Simulation summary

## Br5 La2 (P2$_{1}$/m)
r2SCAN+rVV10 results
electron density of states mass: 3.5 m_e
effective density of conduction states at 300 K: 1.6e+20 per cm³
distance to the next conduction band of its spin: 0.01 eV
hole mass: 13 m_e
hole density of states mass: 10 m_e
effective density of valence states at 300 K: 8e+20 per cm³

## Rb2TlIrO4 (I-4m2)
r2SCAN meta-GGA results
electron density of states mass: 1.8 m_e
effective density of conduction states at 300 K: 5.9e+19 per cm³
distance to the next conduction band of its spin: 3.79 eV
distance to the conduction bottom of the other spin: 0.43 eV
hole mass: 4.1 m_e
hole density of states mass: 3.7 m_e

## Au1 F8 Na2 (C2/m)
r2SCAN meta-GGA results
electron density of states mass: 7.8 m_e
effective density of conduction states at 300 K: 5.5e+20 per cm³
distance to the next conduction band of its spin: 0.12 eV
distance to the conduction bottom of the other spin: 0.00 eV
hole density of states mass: 15 m_e
effective density of valence states at 300 K: 1.4e+21 per cm³

## Br3 Cl4 Cs8 F1 (C2/m)
r2SCAN+rVV10 results
electron density of states mass: 0.40 m_e
effective density of conduction states at 300 K: 6.4e+18 per cm³
distance to the next conduction band: 0.31 eV
hole mass: 30 m_e
hole density of states mass: 13 m_e
effective density of valence states at 300 K: 1.1e+21 per cm³

## Ni1 O6 Te1 Zn2 (C2/c)
r2SCAN+U results
electron density of states mass: 0.17 m_e
effective density of conduction states at 300 K: 1.8e+18 per cm³
distance to the next conduction band of its spin: 2.43 eV
distance to the conduction bottom of the other spin: 0.08 eV
hole mass: 4.8 m_e
hole density of states mass: 5.3 m_e

## C$_{12}$H$_{13}$IN$_{2}$O$_{4}$ (P2$_{1}$)
r2SCAN+rVV10 results
electron density of states mass: 7.2 m_e
effective density of conduction states at 300 K: 4.8e+20 per cm³
distance to the next conduction band: 0.00 eV
hole mass: 3.2 m_e
hole density of states mass: 5.8 m_e
effective density of valence states at 300 K: 3.5e+20 per cm³

## KLiS (P63/mmc)
r2SCAN meta-GGA results
electron density of states mass: 0.39 m_e
effective density of conduction states at 300 K: 6.2e+18 per cm³
distance to the next conduction band: 2.45 eV
hole mass: 1.4 m_e
hole density of states mass: 2.6 m_e
effective density of valence states at 300 K: 1e+20 per cm³

## As2 F1 Sr3 (C2/c)
r2SCAN+rVV10 results
electron density of states mass: 3.2 m_e
effective density of conduction states at 300 K: 1.4e+20 per cm³
distance to the next conduction band: 0.25 eV
hole mass: 1.3 m_e
hole density of states mass: 2.1 m_e
effective density of valence states at 300 K: 7.8e+19 per cm³

## Ca4 Cl1 F1 N2 (R$\bar{3}$m)
r2SCAN meta-GGA results
electron density of states mass: 0.72 m_e
effective density of conduction states at 300 K: 1.5e+19 per cm³
distance to the next conduction band: 0.75 eV
hole mass: 6.0 m_e
hole density of states mass: 30 m_e
effective density of valence states at 300 K: 4.1e+21 per cm³

## RbCaAlS3 (Cmcm)
r2SCAN+rVV10 results
electron density of states mass: 0.66 m_e
effective density of conduction states at 300 K: 1.4e+19 per cm³
distance to the next conduction band: 0.07 eV
hole mass: 1.2 m_e
hole density of states mass: 3.2 m_e
effective density of valence states at 300 K: 1.4e+20 per cm³

## Ce2 Mg1 Rb2 Se6 (C2/m)
r2SCAN+rVV10 results
electron density of states mass: 28 m_e
effective density of conduction states at 300 K: 3.7e+21 per cm³
distance to the next conduction band: 0.00 eV
hole mass: 2.8 m_e
hole density of states mass: 6.9 m_e
effective density of valence states at 300 K: 4.5e+20 per cm³

## BaWO4 (I41/amd)
r2SCAN meta-GGA results
electron density of states mass: 1.0 m_e
effective density of conduction states at 300 K: 2.6e+19 per cm³
distance to the next conduction band: 0.55 eV
hole mass: 4.0 m_e
hole density of states mass: 13 m_e
effective density of valence states at 300 K: 1.2e+21 per cm³